DFT results

Zr$_3$Co$_8$Cu [R$\bar{3}$m] was studied in DFT-r2SCAN (remark: the magnetic order is undecided), where its magnetic moment equals 0.0 μB/atom.
The (331) surface of zinc-blende CdTe [F-43m] was studied in r2SCAN+rVV10 (remark: may be polar), where its surface energy σ equals 0.5 J/m^2.
Within DFT-PBEsol, the (331) surface of Nb3Ni3C [Fd-3m] (no spin) is found to have a surface energy σ of 2.7 J/m^2.
Within DFT-HSE06, CuAlGeTe4 [I-4] is found to have a calculated lowest direct bandgap of 1.33 eV.